DFT results

* ordered Hf<sub>0.5</sub>Zr<sub>0.5</sub>O<sub>2</sub> (Pc), complex of N replacing O and Ta replacing Hf, polar orthorhombic phase, Hf and Zr in alternate (001) planes, charge -1, spin 1/2, on the O site with 2 Hf and 2 Zr at a mean 2.19 Å, about C1 symmetry, nucleus: Ta with 1 N at 2.03 Å and 6 O at 2.06 to 2.35 Å, part of the defect and with the most spin: HSE06 (remark: transition-metal guests' couplings missed their lab check; much of the isotropic part may be the PAW potential's error; the PAW potential made test molecules' isotropic parts too large; the orbital term is left out, and may be large; the isotropic part lacks core polarization; in a test radical the isotropic part was over 25% off the all-electron value) tantalum-181 hyperfine A-tensor principal value closest to zero -324 MHz, principal ¹⁸¹Ta HFCC (second largest in magnitude) -396 MHz, largest-magnitude principal value of A(¹⁸¹Ta) -541 MHz
* zincblende gallium arsenide, interstitial Ta, charge +2, spin 3/2, about Td symmetry, nucleus: Ta with 4 Ga at 2.67 to 2.68 Å and 6 As at 2.84 Å, part of the defect and with the most spin: HSE06 (remark: transition-metal guests' couplings missed their lab check; much of the isotropic part may be the PAW potential's error; the PAW potential made test molecules' isotropic parts too large; the orbital term is left out, and may be large; the isotropic part lacks core polarization; in a test radical the isotropic part was over 25% off the all-electron value) tantalum-181 hyperfine A-tensor principal value closest to zero -164 MHz, principal ¹⁸¹Ta HFCC (second largest in magnitude) -164 MHz, largest-magnitude principal value of A(¹⁸¹Ta) -164 MHz
* baddeleyite-type hafnium oxide, complex of Si replacing Hf and Ta replacing Hf, charge 0, spin 1/2, about C1 symmetry, nucleus: Ta with 7 O at 1.97 to 2.24 Å, part of the defect, 4.0 Å from the atom with the most spin: HSE06 (remark: transition-metal guests' couplings missed their lab check; the PAW potential made test molecules' isotropic parts too large; the isotropic part lacks core polarization; in a test radical the isotropic part was over 25% off the all-electron value) tantalum-181 hyperfine A-tensor principal value closest to zero -9.16 MHz, principal ¹⁸¹Ta HFCC (second largest in magnitude) -12.3 MHz, largest-magnitude principal value of A(¹⁸¹Ta) -13.1 MHz